Task: estimate the ωB97M-V/SMD//B3LYP-D4 result for the second TS in the Al-O bond-breaking reaction of the Al2O3 model cluster AlF2(H2O)-OAl(OH)2(H2O) with HF2⁻(aq) (3 further explicit waters, etchant at 1 mol/L, a path on which the metal first binds the new group; at this point: Al-F forms and H transfer).
Answer: WBI(Al–O_leaving) 0.37, q_IAO(central Al) 1.56 e, IAO atomic charge on the departing O atom -0.89 e and Wiberg bond order of the Al–F bond being formed 0.09

Task: estimate the PBEsol on r2SCAN geometries result for substitutional Al on the Ta site in amorphous TaN (mean over sites) (remark: not checked against measurements; a learned potential made the glass).
Answer: ΔE_sub, reference: bulk Al, bulk Ta 0.88 eV

Task: estimate the DD-r2SCAN result for the point defect Te_O in monoclinic gallium oxide (on the O site with 3 Ga neighbours at a mean 1.91 Å, net spin 1 μB at charge +5 and 0 μB at charge +4) (remark: it has rearranged away from the named sites; one charge is never the lowest (negative U); the same atoms are lower as another defect; an unsure charge correction; from an extrapolated curve; such barriers missed their lab check, and real ones can be far lower).
Answer: ΔEb for electron capture, q = +5 (classical, from potential energy curves along the configuration coordinate) 1.47 eV

Task: estimate the transition-state theory on HSE06-D3(BJ)//r2SCAN+rVV10 result for the reaction O-H* + MoO2Cl2 → O-MoO2Cl* + HCl at a full inhibitor layer of butylphosphonic acid (bound by BuPO3H2 + OH* → PC4H10O3* + H2O; 3.4 per nm²) on amorphous TiO2 with 4.1 OH per nm² (1.46 nm² cell, gas at 10 Pa) (remark: not checked against measurements; a higher saddle may lie on the way; an unconfirmed saddle; one patch of a glass that a learned potential made; the separated products may be too high; with estimated vibrations).
Answer: log10 of the net rate per site in s⁻¹ at 250 °C, ignoring competing reactions -20.8, log10 of the net rate per site in s⁻¹ at 400 °C, ignoring competing reactions -16.4 and log10 of the net rate per site in s⁻¹ at 550 °C, ignoring competing reactions -13.5

Task: estimate the scalar-relativistic r2SCAN result for an isolated pair of neutral Ga and Au atoms (lowest electronic state found, relative to the separate atoms) (remark: not checked against measurements).
Answer: interaction energy at a separation of 0.8 Å 505.0 eV, interaction energy at a separation of 0.9 Å 310.4 eV, interaction energy at a separation of 1 Å 195.1 eV, interaction energy at a separation of 1.1 Å 123.3 eV, interaction energy at a separation of 1.2 Å 77.26 eV and interaction energy at a separation of 1.3 Å 47.72 eV

Task: estimate the r2SCAN result for an In atom (bonded to 5 O; to 6 O without the defect; 2.75 Å from the defect) at interstitial H (charge +1; as a hydroxyl; nearest metals Zn at 2.2 Å, In at 2.5 Å, In at 2.5 Å, Zn at 2.7 Å and In at 2.8 Å) in amorphous In-Zn oxide (In:Zn = 5:1) (remark: such values missed their lab check, which had only other elements; a learned potential made the glass).
Answer: C_Q (e²qQ/h) of ¹¹⁵In 253 MHz and electric-field-gradient (EFG) asymmetry η 0.49

Task: estimate the r2SCAN+rVV10//rev-vdW-DF2 result for the reaction Ta(NH)Cl* → TaCl* + NH* on N-terminated ε-TaN(10-11) (remark: this method puts whole depositions too far uphill).
Answer: ΔE_rxn (species adsorbed separately) 0.35 eV

Q: What does r2SCAN ΔSCF on r2SCAN+rVV10 geometries give for a C atom (bonded to 3 H and C; one of 3 alike) of intact adsorbed tBuNH2 on adsorbate-free CoSi2(111) cut to expose an intact Si-Co-Si sandwich layer (coverage 0.91 per nm²) (remark: not checked against measurements)?
A: The initial-state part of the C 1s shift (relative to C bonded to 3 H and C in gaseous tBuNH2, after adding the adsorbate-free surface's work function) is 1.69 eV.

Task: estimate the r2SCAN result for an O atom (bonded to 1 In, 1 Ga and 1 Zn; to 1 In, 2 Ga and 1 Zn without the defect; 1.93 Å from the defect) at an O vacancy (charge +2; the missing O was bonded to 1 Ga and 2 Zn; nearest metals Ga at 2.0 Å, Zn at 2.1 Å, Zn at 2.7 Å, Ga at 3.1 Å and Ga at 3.1 Å) in a-InGaZnO4 cooled at a rate of 3 × 10¹² K/s (remark: not checked against measurements; a learned potential made the glass; the structure isn't a minimum in HSE06; includes a lasting rearrangement of the glass; without the cell's charged background, about 0.2 eV higher per unit of positive charge; with the core hole its sign may differ).
Answer: initial-state ΔBE(O 1s) vs. the O mean in the defect-free film -0.16 eV and O 1s binding energy shift in the initial-state approximation, relative to the same atom without the defect -0.31 eV

Q: What does r2SCAN+rVV10 give for one Nb atom on free-standing pristine monolayer GaSe (where it lands)?
A: The atoms-in-molecules (AIM) charge on Nb is 0.57 e, the m_Hirshfeld(Nb) is 3.73 μB, the net spin moment is 5 μB and the distance of closest approach between Nb and Se atoms is 2.64 angstrom.

Task: estimate the r2SCAN+rVV10 result for wurtzite Ga0.75Sc0.25N with Lu on 16.7% of the cation sites (stress-free, one quasi-random Ga28Sc12Lu8N48 cell, lowest unconstrained path found for polarization reversal in 48 formula units) (remark: not checked against measurements).
Answer: polarisation switching barrier 67.3 meV per formula unit

Task: estimate the B2GP-PLYP-D3(BJ)//ωB97X-D3(BJ) result for the gas-phase dissociative electron attachment e⁻ + Si(OMe)(OEt) → Si(OEt) + OCH3⁻ (remark: not checked against measurements).
Answer: thermochemical onset at 0 K 3.24 eV

Q: What does optB88-vdW//rev-vdW-DF2 give for CF3C(O)CC(CF3)O* → CF2C(O)CC(CF3)O* + F* on Ir(211) (remark: not checked against measurements)?
A: The ΔE_rxn (species adsorbed separately) is -0.35 eV.

Task: estimate the HSE06 on r2SCAN+rVV10 geometries result for monoclinic (P21/c) HfO2 with Sr on 3.12% of the cation sites and compensating vacancies on 1.56% of the O sites (clamped to the polar phase's (001) plane at -2% biaxial strain, in its own lowest orientation, one quasi-random Hf31SrO63 cell) (remark: not checked against measurements).
Answer: energy relative to the polar orthorhombic Pca2_1 film -41.2 meV per formula unit

Q: What does rev-vdW-DF2 give for an ordered monolayer of the thiol C18H38S (R-SH → RS* + ½ H2, R = octadecyl) on pristine (111) facet of Cu (3.64 molecules per nm², 1 per cell) (remark: this kind of calculation missed its lab check; without the metal adatoms that real thiolates bind; such changes were mostly too negative)?
A: The ΔΦ is -1.01 eV.

Q: What does r2SCAN+rVV10 give for the reaction Ge-S + HF → Ge-F + H-S of one molecule with one Ge-S bond in GeS2 (amorphous) (at one 2.25 Å bond picked for a low transition state, with the attacked Ge bonded to 4 S, and the leaving S to 2 Ge at an angle of 104° to the bond) (remark: this method missed its lab check on reaction energies; a learned potential made the glass; other bonds change too; includes a lasting rearrangement of the glass)?
A: The reaction energy ΔE referenced to the isolated molecule and the bare glass, negative if favorable is -0.60 eV.

Q: What does B2GP-PLYP-D3(BJ)//ωB97X-D3(BJ) give for the dissociation of gaseous CoBr into Co and Br atoms (remark: not checked against measurements; the double hybrid and the other functionals disagree; spin-contaminated; an electronic state is unsure)?
A: The dissociation energy at 0 K is 2.68 eV.

Q: What does r2SCAN on HSE06 geometries give for As_Si–F_i in alpha-quartz silica (P3221) (charge +1, spin 1/2, about C1 symmetry, nucleus: Si with 4 O at 1.60 to 1.65 Å, 2.57 Å from the atom with the most spin)?
A: The N↑ − N↓ in the atom's Voronoi cell is -0.006 electrons.

Q: What does r2SCAN+rVV10 give for a short-circuited Pd(111)/wurtzite Al0.67Sc0.33N(0001)/Pd(111) capacitor (8 cation planes thick, ordered alloy with zigzag chains of the rarer cation, fcc Pd strained to fit the film, abrupt single-domain model) (remark: the same calculation in HSE06 missed its lab check)?
A: The electron barrier height for polarization directed away from the interface is 2.03 eV, the electron Schottky barrier height with polarization pointing toward the interface is 1.76 eV, the hole Schottky barrier height with polarization pointing away from the interface is 1.19 eV and the hole barrier height for polarization directed toward the interface is 1.46 eV.

Task: estimate the PBEsol on rescaled r2SCAN geometries (VASP) result for Si-site Sb substitution at the I3 (T2) fault lying in the (0001) plane of silicon (Si) (P63/mmc) (charge +1, relative to its site in the bulk) (remark: not checked against measurements).
Answer: relative energy of the site with local hexagonal stacking at a distance of 1.2 Å from the middle of the fault -0.008 eV and site energy at 2.0 Å from the fault center (cubic stacking) 0.034 eV

Q: What does PBEsol give for the point defect P_i in aluminum arsenide (AlAs) (in the lowest form on its migration path) (remark: not checked against measurements)?
A: The lowest eigenvalue of the elastic dipole tensor in charge state -1, with the Fermi level at the VBM (positive for lattice expansion) is 1.4 eV, the intermediate principal value of the elastic dipole tensor (positive = expansive) for charge state -1, Fermi level at the VBM is 9.4 eV and the maximum eigenvalue of the elastic dipole tensor Pij for q = -1 and EF = E_VBM (positive = expansive) is 12.6 eV.

Q: What does r2SCAN + Landauer transport give for the hcp Ru(0001) / 4 atomic planes of bcc Mo(110) / hcp Ru(0001) junction (listed from the bottom up, matched at 15:14:15 surface cells, strained by up to 1.8%, each crystal's close-packed rows turned from the last one's by 11° then 11°) (remark: this method missed its lab check on sharp joins of pure metals; an idealized interface)?
A: The resistance-area product is 1.39 fΩ m², the mean electron reflection probability is 69.9 % and the Landauer conductance per unit area is 0.5026 ×10¹⁵ S/m².

Task: estimate the r2SCAN+rVV10 result for h-BN-like ZnO with 50% Mg substitution on the cation sublattice, layers constrained to be planar (clamped to the wurtzite phase's (0001) plane at +3% biaxial strain, one quasi-random Zn24Mg24O48 cell).
Answer: V per cation 21.44 Å3, c/a axial ratio 1.324 and mean in-plane stress (tensile positive) -9.9 GPa

Task: estimate the r2SCAN+rVV10 result for a SrRuO3/t-PbTiO3 (P4mm)/SrRuO3 (001) junction with RuO2-terminated electrodes at zero bias (short circuit) (17 cation planes thick, ending in PbO, at -1% biaxial strain, cubic perovskite SrRuO3 strained to fit the film, abrupt single-domain model) (remark: this method missed its lab check; sensitive to spin; carriers spilled into the film in r2SCAN+rVV10, so barriers and fields reflect a pinned band edge, not the interface; includes any change in the interface's bonding).
Answer: Φn(P away from electrode) − Φn(P toward electrode) 1.54 eV, thick-film-scaled change in the interfacial barrier EC − EF on ferroelectric switching (P away from minus toward the electrode) 2.01 eV and effective charge-screening length l_eff 0.088 angstrom